Computed values

HSE06 on r2SCAN+rVV10 geometries run on Si-doped rocksalt ZnO with Si on 4.17% of cation sites and charge-compensating cation vacancies on 4.17%, fully relaxed, single Zn44Si2O48 SQS (remark: not checked against measurements) finished: valence-band maximum relative to that of the wurtzite phase, aligned at the anions = -0.25 eV, ΔCBM vs. wurtzite, anion alignment = 0.28 eV
RPBE//rev-vdW-DF2 run on elementary step H2O* → OH* + H* on Ir(211) precovered with 1.6 cyclopentadienyl groups per nm², 1.82 nm² surface supercell (remark: any barrier to entering the layer is left out) finished: transition-state energy relative to the gas-phase reactant = 0.40 eV
rev-vdW-DF2 run on dissociation of adsorbed Al(CH3CH(CH2)CH3)(acac) into adsorbed Al(CH3CH(CH2)CH3) and adsorbed acac on the Al/Ru-terminated RuAl(110) surface, acac: acetylacetonate (remark: this method missed its lab check; DFT didn't follow the whole path) finished: barrier height from the adsorbed reactant to the transition state = 0.88 eV
HISS run on CaF2 in Fm-3m, Y on Ca's site, net spin 1 μB at charge 0 and 0 μB at charge -1, in a metastable form at charge -1 (remark: one charge is never the lowest (negative U); one charge would lose its carrier to a band; such values missed their lab check) finished: energy released on relaxing charge state 0 from the equilibrium geometry of charge state -1 to its own = 1.56 eV, Huang–Rhys S of the final charge state 0 after a vertical transition at the geometry of charge state -1 = 40, effective vibrational energy ħΩ of the charge 0 state along the 0/-1 configuration coordinate = 33 meV, effective vibrational energy ħΩ of the charge -1 state along the 0/-1 configuration coordinate = 36 meV, PL FWHM (0 K, hole capture, initial charge -1) = 0.63 eV